Calculated properties

| Crystal | Case | Method | Remark | Result |
|---|---|---|---|---|
| NH3 adsorbed on bare monoclinic HfO2(001) | coverage 0.95 per nm², intact | ωB97M-V//r2SCAN+rVV10 | the surface is metastable, as it has a lower form | adsorption energy (negative if bound) -1.63 eV |
| gas-phase reaction SnMe3(NiPr2) → SnMe3 + NiPr2 | - | CCSD(T)//PBE0-D3(BJ) | not checked against measurements | bond dissociation enthalpy at 298 K 267.9 kJ/mol |
| perovskite CaTiO3 with 2 Ga for Ti and 1 O vacancy in 8 formula units | lowest arrangement found, stress-free, space group Pm, pseudocubic axes a ≤ b ≤ c | r2SCAN+rVV10 | this method missed its lab check; the cell is polar, so this may be a frozen ferroelectric's response | soft-mode frequency along a 112 cm-1; soft-mode frequency along b 128 cm-1; soft-mode frequency along c 83 cm-1; soft-mode share of the ionic permittivity along a 0.26; soft-mode share of the ionic permittivity along b 0.36; soft-mode share of the ionic permittivity along c 0.15 |
| H/Ru(0001) (1 ML, fcc hollow) | N atom (bonded to 2 C and Hf; N-C 1.45 Å, N-Hf 2.05 Å; one of 2 alike) of intact adsorbed Hf(NMe2)4, adsorption density 0.99 nm⁻² | r2SCAN on r2SCAN+rVV10 geometries | partly dissociated, with a bond stretched by over 18%; a bond of the surface opens; the hole is probably overscreened in this small cell; a charge-transfer final state, so the main line may lie higher | Bader charge of N (with the core hole, counting its charge) -1.18 e; adsorbate's gain of Bader electrons with the core hole (which overstates the charge transfer) 0.55 |
| the gas-phase dissociative electron attachment e⁻ + GeH3 → GeH2 + H⁻ | - | ωB97M-V//ωB97X-D3(BJ) | not checked against measurements | thermochemical threshold energy at 0 K 1.60 eV |
| low-density amorphous structure of InGaZnO4 at 5.24 grams per cubic centimetre | O atom (bonded to 1 In and 2 Ga; 3.45 Å from the defect) at an O vacancy holding one H (charge +1; as H on metal; the missing O was bonded to 2 Ga and 1 Zn; nearest metals Ga at 1.8 Å, Ga at 2.1 Å, Zn at 2.7 Å, In at 3.6 Å and In at 3.9 Å) | r2SCAN meta-GGA | such values missed their lab check; a learned potential made the glass | quadrupole coupling C_Q of ¹⁷O 2.97 MHz; field-gradient asymmetry η 0.42 |
| an isolated pair of neutral Ru and Ba atoms | lowest electronic state found, head-on collision, by centre-of-mass energy | scalar-relativistic MP2 | not checked against measurements; far from CCSD(T), as second order isn't enough | distance of closest approach (at 1 eV) 1.764 Å; distance of closest approach (at 3 eV) 1.716 Å; distance of closest approach (at 10 eV) 1.606 Å |
| the reaction C2H2* → CHC* + H* on Rh(111) | - | rev-vdW-DF2 | - | C-H distance in the transition state (breaking bond) 1.61 Å; magnitude of the transition state's imaginary frequency (rigid slab) 888 cm-1; net Bader charge on the adsorbate in the transition state -0.44 e; zero-point correction to the forward barrier -0.17 eV |
| amorphous In-Ga oxide (In:Ga = 1:2) | O atom (bonded to 3 Ga; 2.31 Å from the defect) at an O vacancy holding one H (charge -1; as H on metal; the missing O was bonded to 4 Ga; nearest metals Ga at 1.7 Å, Ga at 2.0 Å, Ga at 2.2 Å, Ga at 2.2 Å and Ga at 3.3 Å) | r2SCAN meta-GGA | not checked against measurements; a learned potential made the glass; it may ionize in a larger cell; metals trap two of the electrons, and in HSE06 such forms are almost never as stable as charge +1; without the cell's charged background, about 0.2 eV higher per unit of positive charge; with the core hole its sign may differ | initial-state O 1s binding-energy shift (relative to its element's mean in the defect-free film) 0.36 eV; initial-state O 1s binding-energy shift (relative to the same atom without the defect) 0.53 eV |
| adsorbed HCHO on Sc–Si-terminated ScSi(010) (lattice constants ordered c < a < b) | - | optB88-vdW//rev-vdW-DF2 | the same calculation in rev-vdW-DF2 missed its lab check | adsorption energy (negative if bound) -2.22 eV; formation energy (against CH4(g), H2O(g) and H2(g)) 0.05 eV |
| hydrogenated amorphous silicon-carbon alloy (a-SiC:H) with 42 at.% H (model composition Si40C44H60) | reaction Si-C + HF → Si-F + H-C of one molecule with one Si-C bond, one reaction site selected for a low transition state, bond length 1.9 Å, 4 C on the attacked Si, 4 Si on the leaving C, angles to that bond at C of 84°, 104° and 136° | rev-vdW-DF2 on r2SCAN+rVV10 geometries | barely checked against measurements; the glass is a bond-switching model; probably about 0.2 eV too low, to judge by coupled cluster on molecules | transition-state energy (relative to the free gas and the empty glass) 0.54 eV; activation barrier (from the molecule's lowest state beside the bond) 0.97 eV |
| ZnO (P63mc) at a doping level of 1.2×10²¹ cm⁻³ (2.78% substitution of Zn by Mo) | r2SCAN cell size and shape kept as before doping, periodically spaced neutral dopants, local point group 3m | r2SCAN meta-GGA | not checked against measurements | mean nearest-neighbor distance of Mo 1.947 Å; shortest nearest-neighbor distance of Mo 1.925 Å; longest nearest-neighbor distance of Mo 2.014 Å; displacement of Mo from the lattice site 0.28 Å; magnetic moment per dopant 2.09 μB; mean nearest-neighbor distance of the replaced atom in the undoped host 1.973 Å |
| reaction MoH(NH2)Cp2* → Mo(NH2)Cp2* + H* on Mo/N-terminated β-Mo2N(001) | - | r2SCAN+rVV10//rev-vdW-DF2 | this method puts whole depositions too far uphill | reaction energy (each species adsorbed separately) 0.10 eV |
| [SiO2(OH)2]2- + C4H6O6 = [Si(C4H3O6)(OH)3]2- + H2O (aqueous) | ligand, in any protonation state: L-tartrate | ωB97M-V/C-PCM//B3LYP-D4 with no outer waters | not checked against measurements, and ωB97M-V/SMD's mean absolute error on binding constants is 8.1 log units | log10 of the equilibrium constant at 25 °C 36.6 |
| [Ta(C6H4O2)(OH)3(H2O)] (solvent: water) | distorted octahedral, singlet, ligand bound by 2 phenolic O; ligand, in any protonation state: catecholate | B3LYP-D4/C-PCM with no outer waters | - | shortest bond length from Ta to the ligand's phenolic O 2.015 Å; longest bond length from Ta to the ligand's phenolic O 2.041 Å; shortest bond length from Ta to hydroxide 1.927 Å; longest bond length from Ta to hydroxide 1.933 Å; bond length from Ta to water 2.303 Å |
| Cu2O(100) with 5.6 bridging OH/nm² (model of native copper oxide) | reaction [C4H9O3P]H* + HfCl4 → [C4H9O3P]HfCl3* + HCl at a full inhibitor layer of butylphosphonic acid (bound by BuPO3H2 + OH* → PC4H10O3* + H2O; 5.6 per nm²), less one molecule per cell,, simulation cell cross-section 1.43 nm² | HSE06-D3(BJ)//r2SCAN+rVV10 | not checked against measurements; a chelated product may be lower; the reference layer relaxed to a lower form | reaction energy (from the separated reactants to the separated products) 0.79 eV |